First-principles data

According to Stillinger-Weber (force field), ordered Cd0.5Hg0.5S (P3m1) (+2.4% biaxial strain in the (10-10) plane) has a lowest optical phonon frequency at Γ (imaginary shown as negative) of 72.85 1/cm.
According to PET-MAD-S 1.6 (machine-learned potential), ordered Ba0.5Sr0.5Mg2P2 (P-3m1) has a lowest optical phonon frequency at Γ (imaginary shown as negative) of 68.52 1/cm.
At the GFN1-xTB (tight binding) level, V2CN (P4/mmm) shows a lowest optical phonon frequency at Γ (imaginary shown as negative) of 158.4 1/cm.
At the EAM (force field) level, TiAlCu2 (P4mm) (remark: doubtful: it relaxed to a cell whose proportions differ from the given one's by over 8%) shows a lowest optical phonon frequency at Γ (imaginary shown as negative) of 137.6 1/cm.
According to GGA-PBE, BaCu2O2 (I4_1/amd) has a lowest optical phonon frequency at Γ (imaginary shown as negative) of 54.65 1/cm, a ⟨ε_∞⟩ of 5.842 and a directionally averaged long-wavelength refractive index of 2.417.
At the LDA level, zinc silicon nitride (R3m) (+2.4% biaxial strain in the (0001) plane, other dimensions held) shows a lowest optical phonon frequency at Γ (imaginary shown as negative) of 168.7 1/cm.
According to MACE-MPA-0 (machine-learned potential), YHF (F-43m) (at 4 GPa) has a lowest optical phonon frequency at Γ (imaginary shown as negative) of 194.9 1/cm.
At the bond-order (force field) level, ordered Cd0.5Zn0.5Te (P3m1) (-1% biaxial strain in the (0001) plane) shows a lowest optical phonon frequency at Γ (imaginary shown as negative) of 61.79 1/cm.
According to GGA-PBE, cubic tungsten trioxide (-2% uniaxial strain along [110]) has a lowest optical phonon frequency at Γ (imaginary shown as negative) of -313.2 1/cm.
According to GFN1-xTB (tight binding), ordered ZrS0.5Se1.5 (P3m1) (remark: doubtful: it relaxed to a cell whose proportions differ from the given one's by over 8%) has a lowest optical phonon frequency at Γ (imaginary shown as negative) of 23.80 1/cm.
According to r²SCAN, Li2PdCd (Fm-3m) (on the lattice of Li2PdAg) has a lowest optical phonon frequency at Γ (imaginary shown as negative) of 110.0 1/cm.
According to LDA, a 2D form of germanium monosulfide (+1.2% uniaxial strain in its plane, at right angles to a shortest lattice vector) has a lowest optical phonon frequency at Γ (imaginary shown as negative) of 77.43 1/cm.
According to Tersoff (force field), Ge9Si (I-4m2) (+2.4% shear strain between [001] and [100]) has a lowest optical phonon frequency at Γ (imaginary shown as negative) of 81.25 1/cm.
At the PET-OMAD-S (machine-learned potential) level, Al3PAsSb (P3m1) (+1.5% shear strain between [0001] and [11-20]) shows a lowest optical phonon frequency at Γ (imaginary shown as negative) of 52.02 1/cm.
At the GGA-PBEsol level, TaNbSi2 (Immm) shows a lowest optical phonon frequency at Γ (imaginary shown as negative) of -80.64 1/cm.
At the SevenNet-0 (machine-learned potential) level, SrTi2HfO6 (R32) shows a lowest optical phonon frequency at Γ (imaginary shown as negative) of -193.4 1/cm.
According to PET-OMAD-S+D3(BJ) (machine-learned potential), Cd3SSeTe (Cm) has a lowest optical phonon frequency at Γ (imaginary shown as negative) of 19.88 1/cm.
At the GGA-PBE level, ordered Hg0.5Zn0.5S0.5Te0.5 (Pmm2) (+0.8% biaxial strain in the (001) plane) shows a lowest optical phonon frequency at Γ (imaginary shown as negative) of 31.02 1/cm.
According to EAM (force field), Mg2AuCu3 (R-3m) has a lowest optical phonon frequency at Γ (imaginary shown as negative) of 37.80 1/cm.
According to r²SCAN, ordered InP0.5As0.5 (P-4m2) (+4.5% shear strain between [001] and [100]) has a lowest optical phonon frequency at Γ (imaginary shown as negative) of 60.86 1/cm.
At the PET-OMat-S (machine-learned potential) level, a 2D form of WPI (on the lattice of WPBr) shows a lowest optical phonon frequency at Γ (imaginary shown as negative) of 126.0 1/cm.
At the GGA-PBE level, KNaTiF6 (F-43m) shows a lowest optical phonon frequency at Γ (imaginary shown as negative) of 17.81 1/cm and a ⟨ε_∞⟩ of 2.058.
According to optB88-vdW, Al4N3P (P-43m) has a lowest optical phonon frequency at Γ (imaginary shown as negative) of 245.3 1/cm.
At the GGA-PBEsol level, magnesium phosphide (P-3m1) shows a lowest optical phonon frequency at Γ (imaginary shown as negative) of 162.3 1/cm, a ⟨ε_∞⟩ of 9.302 and a directionally averaged long-wavelength refractive index of 3.050.
At the PET-OMat-S (machine-learned potential) level, TiWAl2 (I4/mmm) shows a lowest optical phonon frequency at Γ (imaginary shown as negative) of 193.1 1/cm.
At the rigid-ion Morse (force field) level, 2H-copper aluminum oxide (-3% uniaxial strain along [0001]) shows a lowest optical phonon frequency at Γ (imaginary shown as negative) of -136.3 1/cm.
At the PET-OMat-S (machine-learned potential) level, In2GaAl3P6 (P3m1) shows a lowest optical phonon frequency at Γ (imaginary shown as negative) of 39.76 1/cm.
According to GGA-PBE, TiCoSi (P-62m) has a lowest optical phonon frequency at Γ (imaginary shown as negative) of 96.19 1/cm.
According to GGA-PBEsol, CoNiTe2 (P-3m1) (-1% uniaxial strain along [0001]) has a lowest optical phonon frequency at Γ (imaginary shown as negative) of 85.61 1/cm.
According to GGA-PBE, chalcopyrite copper gallium diselenide (I-42d) (at 3 GPa) has a lowest optical phonon frequency at Γ (imaginary shown as negative) of 58.31 1/cm.
At the rigid-ion Morse (force field) level, TiSiO4 (Cmmm) (+1.5% biaxial strain in the (001) plane) shows a lowest optical phonon frequency at Γ (imaginary shown as negative) of 102.2 1/cm.
According to SevenNet-l3i5 (machine-learned potential), ZrPb3 (I4/mmm) has a lowest optical phonon frequency at Γ (imaginary shown as negative) of 15.00 1/cm.